{"compound": "FrLi3S2", "space_group": "P-3m1, #164", "method": "r²SCAN", "theoretical minimum direct band gap [eV]": 3.163}
{"compound": "AgTlTe", "space_group": "Pnma, #62", "method": "HSE", "theoretical minimum direct band gap [eV]": 1.251}